Computed values

## Zr3Co3Ge2Si (P-6)
r2SCAN meta-GGA results
theoretical VBM–CBM gap: 0.00 eV